First-principles data

Task: estimate the GGA-PBEsol result for tetragonal ZnHgPbTe3 in I4mm, No. 107 (at 3 GPa).
Answer: average DOS within approximately ±0.2 eV of the Fermi level 0.444 states/eV per atom

Task: estimate the MACE-MPA-0 (machine-learned potential) result for tetragonal potassium monoxide (K2O) in P4_2/mnm, No. 136.
Answer: bulk modulus K 22 GPa

Q: What does HSE give for monoclinic MgSrO4 in C2, No. 5 (+1% biaxial strain in the (100) plane)?
A: The photon energy at which the absorption coefficient reaches 10 μm⁻¹ is 5.618 eV, the reflectance at 589 nm is 6.572 %, the 589 nm refractive index is 1.690, the optical extinction coefficient at a wavelength of 589 nm is 0.000, the 193 nm refractive index is 1.942 and the optical extinction coefficient at a wavelength of 193 nm is 0.231.

Task: estimate the GGA-PBEsol result for rhombohedral NiB4 in R-3m, No. 166 (+1.6% biaxial strain in the (0001) plane, other dimensions held).
Answer: calculated energy gap 0.00 eV

Task: estimate the PBEsol+DMFT result for MnRu2PdCo2 in P4mm (remark: not the ground state).
Answer: max. long-lived d moment (PM state) 3.309 μB and largest instantaneous d-electron local moment 3.518 μB

Q: What does r²SCAN give for AuPb in P63/mmc?
A: The Debye temperature from elastic constants is 127.6 K.

Q: What does GGA-PBEsol give for CaAuAs in P-6m2 (+2.4% uniaxial strain along [1-100])?
A: The average DOS within approximately ±0.2 eV of the Fermi level is 0.292 states/eV per atom, the avg. Fermi velocity v_F is 4.507 10⁵ m/s, the energy relative to the unstrained structure is 3.493 meV atom⁻¹ and the uniaxial stress (+ tensile, − compressive) is 2.127 GPa.

Q: What does GGA-PBEsol give for Sc3GaAl3P7 in R3m?
A: The E_f is -0.65 eV atom⁻¹.

Q: What does HSE06+BSE give for orthorhombic calcium zirconium oxide (CaZrO3) in Amm2, No. 38 (on the lattice of PbZrO3)?
A: The E_b^exc of the direct-exciton ground state is 0.728 eV, the lowest dipole-allowed exciton energy is 4.947 eV, the photon energy at which the absorption coefficient reaches 10 μm⁻¹ is 4.878 eV, the reflectance at 589 nm is 12.56 % and the 589 nm refractive index is 2.098.
Experiment gives unstrained CaZrO3 (orthorhombic perovskite, Pnma) a refractive index of 2.06 (at 589 nm, greatest principal value).

Q: What does TASK give for triclinic ZrS2I2 in P-1, No. 2?
A: The calculated smallest valence-to-conduction band gap at the same k-point is 1.990 eV.

Task: estimate the EAM (force field) result for orthorhombic AgPt5 in Cmmm, No. 65.
Answer: isotropic shear modulus μ (Hill approximation) 63.72 GPa, modulus of elasticity (Hill average) 177.0 GPa, VRH Poisson's ratio 0.389, longitudinal sound velocity v_l (polycrystalline) 4.190 km s⁻¹, aggregate shear-wave velocity V_S 1.789 km s⁻¹ and Debye temperature from elastic constants 243.8 K

Task: estimate the HSE result for trigonal PbCuF6 in P-3, No. 147 (remark: doubtful).
Answer: calculated energy gap 0.00 eV

Q: What does r²SCAN give for tetragonal Al8Fe4Hf in I4/mmm, No. 139 (at 5 GPa) (remark: doubtful)?
A: The orbital magnetic moment of the most magnetic element is 0.047 μB.

Q: What does HSE give for Ti3Ag2Al in P4/mmm?
A: The cell volume per atom is 16.6 A^3/atom.

Q: What does HSE give for trigonal SnCd4SiO8 in P3m1, No. 156?
A: The calculated energy gap is 2.33 eV.

Task: estimate the mBJ result for tetragonal strontium nickel tungstate (Sr2NiWO6) in I4/m, No. 87.
Answer: magnetic moment 0.20 μB per atom

Q: What does PET-MAD-S 1.6+D3(BJ) (machine-learned potential) give for tetragonal Na2K2PoTe in P4/nmm, No. 129?
A: The isotropic shear modulus μ (Hill approximation) is 10.32 GPa, the modulus of elasticity (Hill average) is 26.17 GPa, the elastic modulus C11 is 36.49 GPa, the elastic modulus C12 is 6.34 GPa, the elastic modulus C13 is 13.52 GPa and the elastic modulus C33 is 28.94 GPa.

Task: estimate the r²SCAN result for orthorhombic Sr3C in Cmme, No. 67.
Answer: maximum distance from Sr to its first-shell neighbors 4.538 angstrom

Q: What does MS0 give for monoclinic VMo5 in C2/m, No. 12?
A: The calculated energy gap is 0.00 eV.

Q: What does r²SCAN give for PdAuCu3In in P3m1?
A: The E_f is -0.12 eV atom⁻¹.

Q: What does MACE-MPA-0 (machine-learned potential) give for trigonal Ga2Al4AsBi5 in P3m1, No. 156?
A: The cell volume per atom is 31.3 A^3/atom.

Task: estimate the DD-PBE0 result for monoclinic scandium(III) oxide (Sc2O3) in C2/m, No. 12 (+3.6% shear strain between [001] and [010]).
Answer: calculated smallest valence-to-conduction band gap at the same k-point 6.068 eV
Measurements on unstrained Sc2O3 (Ia-3) find a band gap of 6.0 eV (approximate).

Q: What does GGA-PBEsol give for trigonal Zn3Be3Se4Te2 in P3m1, No. 156?
A: The ρ is 5.135 g cm⁻³, the mean distance to the closest neighbouring atom is 2.338 angstrom, the a is 3.924 angstrom, the cell length c is 19.26 angstrom and the mean distance d_avg of the 4 nearest atoms from the Be site is 2.348 angstrom.

Q: What does HSEsol give for tetragonal ZnPtMnTi in I-4m2, No. 119?
A: The highest spin moment of any atom is 4.184 μB.

Task: estimate the PET-OMat-S (machine-learned potential) result for orthorhombic HfAgScSe4 in Imma, No. 74 (remark: without LO-TO splitting).
Answer: top zone-centre optical mode 257 1/cm

Task: estimate the GGA-PBEsol result for Li3Mg in I4/mmm.
Answer: E_f -0.03 eV atom⁻¹

Q: What does r²SCAN give for rhombohedral VS2H in R3m, No. 160 (remark: doubtful: it includes the strain energy of another functional's geometry)?
A: The E_f is -0.71 eV atom⁻¹.

Q: What does EV93 give for hexagonal InNaAsH in P6_3mc, No. 186?
A: The direction-averaged hole mass m_h (harmonic mean) is 0.300 m0.

Task: estimate the r²SCAN result for tetragonal Pt9MnSc2 in I4/mmm, No. 139 (remark: not the ground state).
Answer: magnetic moment 0.41 μB per atom

Q: What does HSE give for tetragonal Fe2AgSbTe4 in I-42m, No. 121 (remark: not the ground state)?
A: The highest spin moment of any atom is 3.631 μB.

Task: estimate the vdW-DF result for trigonal AgRh3Ir2 in P3m1, No. 156.
Answer: average DOS within approximately ±0.2 eV of the Fermi level 1.305 states/eV per atom

Task: estimate the rSCAN result for trigonal Ga2AlAg3S6 in P31m, No. 157 (P31m order with 33% unlike pairs) (remark: doubtful: it includes the strain energy of another functional's geometry).
Answer: E − E(P31m order, 67% unlike pairs) -0.310 meV atom⁻¹